Calculated properties

Task: estimate the LDA result for P substituting for Se (next to 1 Pb and 5 Sn) in PbSn3Se4 [Cmmm] (1 in 16).
Answer: calculated gap between the highest occupied and lowest unoccupied levels 0.000 eV

Q: What does optB88-vdW give for the (11-20) surface of TiW6 [R-3] (11.8 Å film)?
A: The near-Fermi-level density of states (DOS, window half-width ≈ 0.2 eV) is 0.747 states/eV per atom.

Task: estimate the SevenNet-0 (machine-learned potential) result for Al10Co4TaTi [C2/m, no. 12] (remark: doubtful: the cell and its end members may not have kept one structure).
Answer: formation energy referenced to the P2/m phases of TiCo2Al5 and TaCo2Al5 -0.481 meV/atom

Q: What does HSE06 give for the (010) surface of Sr2Bi2O2Se3 [C2/m] (4.1 Å film)?
A: The calculated bandgap energy is 3.08 eV.

Task: estimate the r2SCAN result for Ag2CaS2 [P-3m1, no. 164].
Answer: cell length a 4.175 Å and lattice constant c 6.863 Å

Q: What does HISS give for rock-salt SrS [Fm-3m]?
A: The calculated bandgap energy is 3.90 eV.
Experiment gives it a band gap of 4.1 eV (298 K).

Q: What does LDA give for NiRuSc2 [P4/mmm, no. 123]?
A: The near-Fermi-level density of states (DOS, window half-width ≈ 0.2 eV) is 0.430 states/eV per atom.

Task: estimate the r2SCAN result for the point defect Si_{Ni}⁰ (next to 8 Ni and 4 Si) in Ga2Ni5Si [I4/mmm, no. 139] (32 atoms per supercell) (remark: doubtful: the average over energy may be far from the value at the Fermi level itself, and can even change the other way).
Answer: near-Fermi-level density of states (DOS, window half-width ≈ 0.4 eV) 0.513 states/eV per atom